Simulation summary

Within r²SCAN, the (010) surface of Ga3Al2PAs4 (Cm) (8.0 Å film) is found to have a surface energy of 0.8 J/m2. a Li3As(0001) slab (#194) (film 3.9 angstroms in thickness) was studied in PBEsol+D3(BJ), where its surface energy equals 0.9 J/m2. a LaPbO2Cl(001) slab (#11) (film 15.8 angstroms in thickness) was studied in r²SCAN, where its surface energy equals 0.4 J/m2. a Ge2Sb2SeTe4(010) slab (#8) (film 8.9 angstroms in thickness) was studied in r²SCAN, where its surface energy equals 0.2 J/m2. an Ir(0001) slab (#194) (film 15.5 angstroms in thickness) was studied in PET-MAD-S 1.6 (machine-learned potential), where its surface energy equals 2.6 J/m2. Within HSE, a PtPd2Au(11-20) slab (#12) (film 5.6 angstroms in thickness) (remark: doubtful: it includes the strain energy of another functional's geometry) is found to have a surface energy of 1.6 J/m2. Within PET-MAD-S 1.6 (machine-learned potential), a Ta4SiSe8(001) slab (#216) (film 5.2 angstroms in thickness) is found to have a surface energy of 0.2 J/m2. Within r²SCAN, a WPt3(100) slab (#59) (film 4.5 angstroms in thickness) is found to have a surface energy of 1.9 J/m2.